Computed values

Zn$_{2}$AlO$_{2}$N [Cmc2$_{1}$], point defect F$_{\mathrm{O}}$, μ$_{i}$ fixed by the host's decomposition phases; r2SCAN with HSE06 band edges; ΔH$_{f}$ (E$_{F}$ = E$_{VBM}$ + E$_{g}$/2): -0.08 eV
MnCaSiO$_{4}$ [Pnma], disordered solid solution; r2SCAN+U; average magnitude of the local Mn spin moment (atomic spheres): 4.26 μB
SO2 [Aea2]; r2SCAN+rVV10; 1D u$_{rms}$(S) at 298 K: 0.188 Å; 1D u$_{rms}$(O) at 298 K: 0.218 Å
P63/mmc AuSn(10-11) on I-42m Cu2CdSiTe4(001); r2SCAN+rVV10; interfacial dipole energy: 0.22 eV